Simulation summary

GaAlB2P4 in Amm2, -3% biaxial strain parallel to (001), zero out-of-plane strain / vdW-DF2 / minimum optical phonon frequency ω_min at the Γ point (imaginary modes negative): 107.8 cm-1